Calculated properties

an As vacancy with added F near the interface of Al2O3 on In-terminated InAs(001), 2.0 Å into the InAs from interface 1, the upper cation-terminated (001) face of InAs against Al2O3 | HSE06 (remark: one site in one model; shallow levels aren't counted; includes a wider rearrangement of the stack; its depth differs with its charge) | sole stable charge state within the InAs band gap: 2 e